monoclinic PbCdCu2S3Te (Cm) by PET-OMat-S (machine-learned potential) -> K0 53 GPa
tetragonal Mo5Nb2 (I4/mmm), -0.8% uniaxial deformation along [110] by SevenNet-l3i5 (machine-learned potential) -> E_strained − E_unstrained 0.290 meV atom⁻¹, uniaxial normal stress (compression negative) -0.708 GPa
W2Co3PtNi2 (Pmm2) by r2SCAN -> K0 289 GPa
orthorhombic ZnMgCd6S6Se2 (Fmm2), +1.2% equibiaxial strain in (010) by AK13 -> theoretical band gap 2.63 eV
orthorhombic NbGe (Immm), -0.75% uniaxial deformation along [100] by PET-MAD-S 1.6 (machine-learned potential) -> atomic volume 17.4 Å³ per atom
monoclinic W4SeTe7 (Pm), +2.4% [100] uniaxial strain, lateral dimensions fixed by rev-vdW-DF2 (remark: doubtful: two programs disagree under rev-vdW-DF2) -> E_strained − E_unstrained 5.785 meV atom⁻¹
hexagonal Zn3Mg3Ni4Sr2 (P6/mmm) by PET-OMat-S (machine-learned potential) -> lowest q = 0 optical phonon frequency ν_opt (minus sign if imaginary) -27.88 cm⁻¹
orthorhombic Bi4Hg2Ba (Cmmm) by r2SCAN+D3(BJ) -> atomic volume 31.7 Å³ per atom